Computed values

monoclinic HfO2 (P21/c), Ca on Hf's site, charge -1, spin 1/2, about C1 symmetry, nucleus: Hf with 7 O at 2.04 to 2.20 Å, 2.09 Å from the atom with the most spin by r2SCAN on HSE06 geometries (remark: this charge is never the stable one) -> net spin on the atom (in its Voronoi cell) -0.017 electrons
cleavage of the Ta–O bond by H3PO4 in water for the TaO(OH)2-OTaO(OH)2 cluster model of Ta2O5, extra explicit waters: 4, etchant: 1 M, path: new group binds to the metal first by ωB97M-V/SMD//B3LYP-D4 (remark: this method missed its lab check; includes the metal's uptake of water; the metal may hold too few waters; forms with a further bridge, which can be much lower, were left out) -> Gibbs energy of the third intermediate relative to the separated reactants (with the bond whole and a new group other than water on the metal, 25 °C) -110.1 kJ/mol, Gibbs energy of the fourth transition state relative to the separated reactants (Ta-O breaks, 25 °C) -65.1 kJ/mol, Gibbs energy of the product complex relative to the separated reactants (25 °C) -94.9 kJ/mol
S_Mo at the coincidence interface of tetragonal MoSi2(110) with elemental Ru(0001), one impurity atom per 1.24 nm², near-coincidence match of 7:19 surface cells, in-plane rotation 4.2°, misfit accommodated by straining the ruthenium 1.6% and 1.3% by DFT-PBEsol (remark: not checked against measurements; an idealized interface, with no sites tried inside the Ru) -> segregation energy from a substitutional site in bulk MoSi2 (negative if bound) (most stable site) -2.99 eV
zincblende AsGa, rhodium atom occupying a gallium lattice site, total magnetic moment 1 μB for q = +1 and 2 μB for q = 0 by DD-r2SCAN (remark: the spin is unsure) -> mass-weighted displacement ΔQ between the charge states (+1/0) 2.28 amu^½ Å, largest displacement of an atom between the charge states (+1/0) 0.10 Å
amorphous In-Zn mixed oxide with a molar In-to-Zn ratio of 2:1, H atom (neighbours In at 1.75 Å (which has 4 O), In at 2.45 Å (5 O); nearest O at 2.69 and 2.72 Å) at an O vacancy holding two H (charge 0; as two H on metals; the missing O was bonded to 4 In; nearest metals In at 2.1 Å, In at 2.3 Å, In at 2.4 Å, In at 2.8 Å and Zn at 3.7 Å) by DFT-r2SCAN (remark: such values missed their lab check, which had only other elements; a learned potential made the glass) -> quadrupole coupling C_Q of ²H 0.059 MHz, field-gradient asymmetry η 0.11
Rh(cod)* → Rh(cyclo[CCH2CH2CHCHCH2CH2CH])* + H* on Rh(100), cod: 1,5-cyclooctadiene by RPBE//rev-vdW-DF2 (remark: this method puts whole depositions too far uphill) -> reaction energy (each species adsorbed separately) 0.41 eV
AlSb (F-43m, cubic), antimony replacing aluminum at the intrinsic stacking fault on the (111) plane, defect charge of 0 by r2SCAN (VASP) -> Bader charge of Sb (on the site nearest the fault plane) 0.2 e, shortest Sb-Sb distance (on the site nearest the fault plane) 2.954 Å, displacement of Sb off its site (on the site nearest the fault plane) 0.04 Å, Bader charge of Sb (far from the fault) 0.2 e, shortest Sb-Sb distance (far from the fault) 2.949 Å, displacement of Sb off its site (far from the fault) 0.01 Å
C-type O3Y2, nitrogen–silicon defect pair (N(O)–Si(Y)), charge -1, spin 1/2, on the Y site with 6 O at a mean 2.28 Å, about C1 symmetry, nucleus: O with 4 Y at 2.23 to 2.30 Å, 4.26 Å from the atom with the most spin by DFT-HSE06 (remark: this charge is never the stable one) -> net p spin on the atom (in its PAW sphere) 0.013 electrons
the reaction Ti(CH3)2(Cp)* → Ti(CH3)2* + (Cp)* on Si-terminated TiSi(210) (axes b < c < a) by r2SCAN+rVV10//rev-vdW-DF2 (remark: this method puts whole depositions too far uphill) -> reaction energy (each species adsorbed separately) 0.61 eV
cleavage of the Si–O bond by H3PO4 in water for the Si(OSiH3)F2-OSiH3 cluster model of SiO2, no additional explicit waters, 1 M etchant, associative pathway by LC-ωPBE-D3(BJ)/SMD//B3LYP-D4 (remark: this method missed its lab check) -> Gibbs energy barrier at 25 °C (largest rise from the reactants or any minimum reached first) 57.1 kJ/mol, log10 of the Eyring rate per bond in s⁻¹ (25 °C, 1 mol/L of etchant) 2.8
4H-CSi, silicon–vacancy defect pair (Si(C)–V(C)), 4H, q = -1, C1 defect symmetry by PBEsol at r2SCAN's lattice -> mean distance from Si to 4 Si neighbours (for the defect's Si) 2.194 Å
Si(100)-(2×1):Br with one Br per dimer Si atom, one impact of a neutral 50 eV Ar atom, normal incidence aimed 0.93 Å from Br and 0.70 Å from Si, the first 2.1 Å above the top and the second at the top, slab at 0 K, at F_max on the projectile by r2SCAN+rVV10 on r2SCAN geometries (remark: not checked against measurements; one trajectory, not a mean) -> potential energy (relative to the slab at rest and the projectile far away) 22.38 eV
gaseous Mn(SiH3)Cp by ωB97X-D3(BJ) -> dipole moment 2.88 D
wurtzite GaN (P63mc), Mn on Ga's site next to interstitial N, charge 0, spin 5/2, about C1 symmetry, nucleus: Ga with 4 N at 1.91 to 1.96 Å, 3.38 Å from the atom with the most spin by DD-PBE0 on HSE06 geometries (remark: a state with opposed spins is lower; not HSE06's ground state) -> quadrupole coupling eQVzz/h of ⁶⁹Ga 33.2 MHz, net spin on the atom (in its Voronoi cell) 0.038 electrons
decomposition of PH2* into PH* and H* over the Mo/Si-terminated (110) facet of MoSi2 in its tetragonal phase by harmonic transition-state theory on r2SCAN+rVV10//rev-vdW-DF2 (remark: the same calculation in rev-vdW-DF2 missed its lab check on barriers; the saddle is mainly another motion than the bond's breaking) -> log10 of the forward rate constant in s⁻¹ (200 °C) 7.2, log10 of the forward rate constant in s⁻¹ (300 °C) 8.3, log10 of the forward rate constant in s⁻¹ (400 °C) 9.1, log10 of the backward rate constant in s⁻¹ (300 °C, per site at unit coverages) 3.6
amorphous Al2O3 on amorphous InGa3Zn2O8, N on O's site with added H (charge 0; 1.0 Å into the amorphous InGa3Zn2O8 from the interface; nearest its centre are H at 0.5 Å, N at 0.5 Å and Ga at 2.1 Å) in a stack by PBEsol on HSE06 geometries (remark: atoms' shifts narrowly missed their lab check; one small model of the interface) -> initial-state O 1s binding-energy shift caused by the defect (one atom 3.1 Å from the defect's centre, the lower in value of 2 sorts there) -0.16 eV, initial-state O 1s binding-energy shift caused by the defect (one atom 3.1 Å from the defect's centre, the higher in value of 2 sorts there) 0.03 eV, initial-state Ga 2p binding-energy shift caused by the defect (one atom 3.2 Å from the defect's centre) 0.02 eV, initial-state Al 2p binding-energy shift caused by the defect (one atom 3.2 Å from the defect's centre) 0.04 eV, initial-state O 1s binding-energy shift caused by the defect (one atom 3.3 Å from the defect's centre, the lower in value of 2 sorts there) -0.08 eV, initial-state O 1s binding-energy shift caused by the defect (one atom 3.3 Å from the defect's centre, the higher in value of 2 sorts there) 0.03 eV
adsorbate-free In2O3(111) in the bixbyite structure, surface In atom (bonded to 5 O, and to N of the adsorbate; 1.2 Å below the adsorbate-free surface's top heavy atom) beside intact adsorbed SiMe3(NMe2), surface concentration Γ = 0.56 nm⁻² by PBEsol ΔSCF on r2SCAN+rVV10 geometries (remark: its lab check passed, but had no case like this) -> core-level In 3d5/2 binding-energy shift (relative to the substrate's own line) 0.11 eV
Al(CH3)2Cl + BCl3 → Al(CH3)Cl2 + BCl2CH3 (gas-phase ligand exchange) by ωB97M-V//ωB97X-D3(BJ) -> Eckart tunneling factor at the highest transition state (100 °C) 1.1, Eckart tunneling factor at the highest transition state (200 °C) 1, Eckart tunneling factor at the highest transition state (300 °C) 1, Eckart tunneling factor at the highest transition state (400 °C) 1
Ta at the Ir(111)/α-quartz SiO2(0001) coincidence interface with O-terminated SiO2, Ir replaced by a solute atom 0.7 Å from the interface, coverage one solute per 0.83 nm², 13 and 4 surface cells matched, relative rotation 13.9°, SiO2 strained -0.4% and -0.4% by DFT-r2SCAN (remark: not checked against measurements; an idealized interface, with no sites tried inside the SiO2; the partner has distorted; may depend strongly on the coverage) -> segregation energy from a substitutional site in bulk Ir (negative if bound) -2.28 eV
cleavage of SiH2I2* into SiH2I* + I* on a CoSi2(111) slab terminated by Si and pre-covered by 1.8 PF3 per nm², 1.12 nm² surface supercell by harmonic transition-state theory on r2SCAN+rVV10//rev-vdW-DF2 (remark: the same calculation in rev-vdW-DF2 missed its lab check on clean surfaces' barriers; any barrier to entering the layer is left out) -> log10 of the reaction probability per collision from the gas (300 °C, if the layer doesn't block it) -4.2
amorphous Ga-Zn mixed oxide with a molar Ga-to-Zn ratio of 1:2, O atom (bonded to 1 Ga and 3 Zn; to 1 Ga and 2 Zn without the defect; 3.51 Å from the defect) at interstitial H (charge -1; as a hydroxyl; nearest metals Zn at 2.4 Å, Zn at 2.5 Å, Zn at 2.6 Å, Zn at 2.6 Å and Ga at 3.2 Å) by HSE06 on r2SCAN geometries (remark: such values missed their lab check; a learned potential made the glass; metals trap two of the electrons, and in HSE06 such forms are almost never as stable as charge +1; includes a lasting rearrangement of the glass) -> quadrupole coupling C_Q of ¹⁷O -2.44 MHz
c-BN, interstitial bromine diffusion, path: the lowest for long-range travel, charge -1 by DFT-r2SCAN (remark: a rival form or path lies close; not checked against measurements) -> migration barrier at a hydrostatic volume change of -1.5% 4.141 eV, migration barrier at a hydrostatic volume change of +1.5% 4.316 eV, migration barrier at +2% biaxial strain in the (001) plane in the most favourable orientation 4.631 eV, migration barrier at +1% strain under uniaxial stress along [110] in the most favourable orientation 4.428 eV
the gas-phase dissociation CrCp(CO)(NO) → CrCp(NO) + CO by r2SCAN-D4//ωB97X-D3(BJ) (remark: not checked against measurements; a ground state's spin is unsure) -> bond dissociation energy at 0 K 1.71 eV
W (5 2 3) surface (Im-3m, cubic), non-reconstructed, misoriented from the (211) plane by DFT-PBEsol (remark: not checked against measurements) -> surface energy 3.88 J/m2 [experiment: W (Im-3m): mean surface energy 2.9 J/m² (crystal-vapour)]
gas-phase reaction TaBr5 + CH3CH2OH → Ta(CH3CH2O)Br4 + HBr by PW6B95-D3(BJ)//ωB97X-D3(BJ) (remark: the same calculation in ωB97M-V missed its lab check on transition metals' reaction enthalpies) -> reaction enthalpy at 298 K -39.0 kJ/mol
tin-doped diamond (Fd-3m, 0.781% of C sites substituted, 1.4×10²¹ cm⁻³), periodic dopants in charge state q = 0, undoped lattice parameters from r2SCAN, w/o SOC by HSE06 on r2SCAN geometries (remark: this method missed its lab check) -> calculated change in the band gap on doping (between the host-like band edges) -0.433 eV
P-3m1 hexagonal La2O3 (11-20) film, free-standing, 8 cation layers, H2O adsorbed on both surfaces at 2 per 41 Å² each, indexed to lattice parameters 3.9, 3.9 and 6.1 Å by r2SCAN+rVV10 (remark: the same calculation in HSE06 missed its lab check; sensitive to the arrangement of H; the k-mesh can miss a band edge) -> ionisation energy (from the bulk band edge, mean of both faces) 4.91 eV
B2Hf (P6/mmm, hexagonal), Cl bound to the B vacancy by RPBE on rescaled r2SCAN geometries (remark: not checked against measurements) -> log10 of the vacancies per host atom needed to trap half of the Cl (100 °C) -79.5, log10 of the vacancies per host atom needed to trap half of the Cl (400 °C) -44.4, log10 of the vacancies per host atom needed to trap half of the Cl (800 °C) -28.1
Zn4SeS3 (P-43m), Ta on Zn's site, an ordered alloy by DFT-HSE06 (remark: a charge may not be stable) -> lowest stable charge -1 e
amorphous In-Ga mixed oxide with a molar In-to-Ga ratio of 1:5, Ga atom (bonded to 4 O; 2.87 Å from the defect) at an O vacancy holding one H (charge +1; as H on metal; the missing O was bonded to 1 In and 2 Ga; nearest metals Ga at 1.6 Å, In at 2.3 Å, Ga at 2.7 Å, Ga at 2.9 Å and Ga at 3.2 Å) by DFT-r2SCAN (remark: such values missed their lab check; a learned potential made the glass; includes a lasting rearrangement of the glass) -> quadrupole coupling C_Q of ⁷¹Ga 25.6 MHz, field-gradient asymmetry η 0.68
amorphous SiO2 with a surface OH density of 4.1 nm⁻², band of the rock of CH3 bonded to N (mixed with the rock of CH3 bonded to C; rock of CH2 bonded to C and N; the lower in wavenumber of 2 such; 4 modes per cell) at the reacting site before the step (O)2Hf(NEtMe)2* + H2O → (O)2Hf(NEtMe)(OH)* + HNEtMe (earlier: Hf(NEtMe)4 binds at O-H and loses NEtMe as HNEtMe, then the grafted group loses NEtMe as HNEtMe to another O-H), 1.5 nm² supercell by DFT-PBEsol (remark: not checked against measurements; one small patch, and a learned potential made the glass) -> infrared intensity (per cell, field normal to the surface) 4.8 km/mol
Zr–O bond cleavage in Zr(OH)F2-OZr(OH)3 (a cluster model of ZrO2) by OH⁻ in aqueous solution, explicit solvation by 3 extra waters, 1 molar etchant, hydrolytic mechanism by ωB97M-V/SMD//B3LYP-D4 (remark: this method missed its lab check; includes the metal's uptake of water; the metal may hold too few waters; forms with a further bridge, which can be much lower, were left out) -> Gibbs energy of the reactant complex relative to the separated reactants (25 °C) -151.1 kJ/mol, Gibbs energy of the transition state relative to the separated reactants (Zr-O breaks, 25 °C) -88.7 kJ/mol, Gibbs energy of the product complex relative to the separated reactants (25 °C) -104.9 kJ/mol